Simulation summary

Calculations on a Zn atom (bonded to 5 O at 1.94 to 2.29 Å) in InGaZnO<sub>4</sub> in the amorphous phase (non-defective cell, melt-quench realization 5) with LAK on r²SCAN geometries (remark: such values missed their lab check; a learned potential made the glass) yield a quadrupole coupling C_Q of ⁶⁷Zn of 23.0 MHz.